{"compound": "VWGeSi3", "space_group": "P4mm", "method": "HSE06 hybrid DFT", "DOS within ~0.4 eV of E_F [states/eV per atom]": 0.254}
{"compound": "scandium orthovanadate (ScVO₄)", "space_group": "C2/c", "system": "substitutional Ag on the vanadium site, 1 out of 4", "method": "r²SCAN+D3(BJ)-ATM", "substitution energy E_sub [eV]": 11.95}
{"compound": "CaPt2GeSi", "space_group": "P4/nmm", "system": "(100) surface, 10.6 Å film", "method": "GGA-PBEsol", "surface energy [J/m²]": 1.01}
{"compound": "CdHg₂SeTe₂(100)", "space_group": "Imm2", "system": "thickness t = 11.3 Å", "method": "r2SCAN meta-GGA", "conduction band minimum below the vacuum level [eV]": 4.50}
{"compound": "Ba3Y2O6", "space_group": "I4/mmm", "system": "(101) surface, 4.3 Å film", "method": "r2SCAN meta-GGA", "surface energy [J/m²]": 0.69}
{"compound": "MgPt2In", "space_group": "I4/mmm", "system": "neutral Pt-on-Mg antisite, 32-atom cell", "method": "GGA-PBEsol", "DOS within ~0.4 eV of E_F [states/eV per atom]": 0.267}
{"compound": "GaGeSb", "space_group": "P-3m1", "method": "MS-B86bl", "DOS within ~0.4 eV of E_F [states/eV per atom]": 0.082}
{"compound": "Y₈ZnP₃Te₄", "space_group": "R3̄m", "system": "substitutional Se on the P site, 1 out of 6", "method": "r2SCAN meta-GGA", "a [Å]": 8.334, "c [Å]": 21.09, "mean dopant-site bond length (CN = 6) [Å]": 2.920, "atomic volume change ΔΩ/Ω_0 [%]": 0.344}
{"compound": "Ba₄ZnCd₃O₄S₄", "space_group": "Cm", "method": "BLYP", "CBM effective mass [m_0]": 0.26}
{"compound": "Hf₃SSe₂Te₃", "space_group": "R3", "system": "sheet, 2L", "method": "HSE06+D3(BJ)", "calculated minimum direct energy gap [eV]": 1.281}
{"compound": "W₃Se₂S₃Te", "space_group": "Cm", "method": "PET-OMat-S+D3(BJ) (machine-learned potential)", "heat of formation [eV per atom]": -0.67}
{"compound": "hafnium zirconium selenide (Hf₂Zr₃Se₁₀)", "space_group": "P1̄", "system": "substitutional S on the Se site (site 3 of 5), 1 out of 20", "method": "r2SCAN meta-GGA", "remark": "doubtful: it includes the strain energy of another functional's geometry", "substitution energy E_sub [eV]": -0.38}
{"compound": "calcium magnesium sulfide (Ca₅MgS₆)", "space_group": "C2/m", "system": "substitutional In on the Ca site (site 1 of 3), with 20% indium", "method": "HSE06 hybrid DFT", "calculated maximum gap around the Fermi energy [eV]": 1.661, "calculated electronic gap between occupied and empty levels [eV]": 0.304, "net spin magnetization integrated over the cell [Bohr magnetons]": 0.998, "largest atomic spin magnetic moment [Bohr magnetons]": 0.384}
{"compound": "intermetallic Pd₆Al₅", "space_group": "Immm", "method": "GGA-PBEsol", "softest optical mode frequency at q = 0 (negative if unstable) [cm^-1]": 71.34}
{"compound": "La9In3O2", "space_group": "P-3m1", "method": "HSE06 hybrid DFT", "DOS within ~0.4 eV of E_F [states/eV per atom]": 0.674}
{"compound": "c-Zr3N4", "space_group": "I-43d", "method": "HISS", "calculated maximum gap around the Fermi energy [eV]": 2.047, "calculated electronic gap between occupied and empty levels [eV]": 2.047, "observed": "band gap = 1.6 eV (cubic Th3P4 type, direct; spectroscopy combined with theory, soft X-ray spectroscopy)"}
{"compound": "AuAg2", "space_group": "Fddd", "system": "Ga substituting for Au, 1 in 8", "method": "HISS", "DOS within ~0.4 eV of E_F [states/eV per atom]": 0.227}
{"compound": "manganese bismuth oxide (MnBiO₄)", "space_group": "I4₁/amd", "system": "(110) slab, thickness t = 10.2 Å", "method": "HSE06 hybrid DFT", "calculated E_g [eV]": 0.00}
{"compound": "intermetallic Ru₃Ir₂Ni", "space_group": "P3m1", "method": "SevenNet-l3i5 (machine-learned potential)", "K_0 [GPa]": 270}
{"compound": "zirconium niobium molybdenum nitride (Zr₃Nb₂MoN₆)", "space_group": "P6̄m2", "system": "neutral Mo on the Zr site (site 2 of 2), 48-site supercell", "method": "r2SCAN meta-GGA", "DOS within ~0.4 eV of E_F [states/eV per atom]": 0.397}
{"compound": "CdAt₂", "space_group": "R3̄m", "system": "sheet, 2L", "method": "HSE06+D3", "average nearest-neighbour interatomic distance [Å]": 3.087, "thickness t measured between outermost atomic centres [Å]": 10.85, "avg. interlayer spacing [Å]": 7.288}
{"compound": "Ta2Nb", "space_group": "I4/mmm", "method": "GGA-PBEsol", "mean atomic volume [Å^3/atom]": 17.6}
{"compound": "Fr2Ni3Te4", "space_group": "Fmmm", "method": "PET-MAD-S 1.6 (machine-learned potential)", "remark": "without LO-TO splitting", "maximum zone-center phonon frequency (no LO-TO splitting) [cm^-1]": 241}
{"compound": "zirconium tin sulfide (Zr₂Sn₃S₁₀)", "space_group": "P3̄m1", "system": "neutral S on the Sn site (site 2 of 2), 45-site supercell", "method": "DD-RSH-CAM", "calculated maximum gap around the Fermi energy [eV]": 2.001, "calculated electronic gap between occupied and empty levels [eV]": 2.001}
{"compound": "intermetallic RhCo₂NiAl₄", "space_group": "R3̄m", "method": "optB86b-vdW", "DOS within ~0.4 eV of E_F [states/eV per atom]": 0.499, "spin polarization near E_F [%]": 5.44, "largest atomic spin magnetic moment [Bohr magnetons]": 0.472}
{"compound": "Pb₂SSe(100)", "space_group": "Pmn2₁", "system": "thickness t = 6.4 Å", "method": "r2SCAN meta-GGA", "conduction band minimum below the vacuum level [eV]": 3.81}
{"compound": "Mg2ZnHgSe4", "space_group": "Cm", "method": "MS1", "remark": "doubtful: the cell isn't fully relaxed", "directionally averaged hole effective mass (harmonic mean) [m_0]": 0.387, "mixing energy relative to MgHgSe₂ and MgZnSe₂ in the Cm structure [meV atom⁻¹]": 5.520}
{"compound": "intermetallic PdAuCuSn₂", "system": "(11-20) film, around 9 Å in thickness, indices relative to the ordered structure's axes, outermost Sn exchanged for Sb", "method": "BEEF-vdW", "WF [eV]": 4.68}
{"compound": "intermetallic Ag₅Al", "system": "(11-20) film, approx. thickness: 9 Å, orientation: {110} (parent cubic basis), substitution: Au for outermost Ag", "method": "r2SCAN meta-GGA", "WF [eV]": 4.78}
{"compound": "indium aluminum arsenide (In₃AlAs₄)", "space_group": "R3̄m", "method": "GGA-PBEsol", "DOS within ~0.4 eV of E_F [states/eV per atom]": 0.463}
{"compound": "titanium indium nitride (Ti₃InN₂)", "space_group": "P6₃/mmc", "system": "neutral Ti on the In site, 48-site supercell", "method": "HSE06 hybrid DFT", "DOS within ~0.4 eV of E_F [states/eV per atom]": 0.415}
{"compound": "cesium copper antimonide (Cs₅CuSb₂)", "space_group": "R3̄m", "system": "(112̄0) slab, thickness t = 9.5 Å", "method": "DFT-LDA", "IP [eV]": 1.56}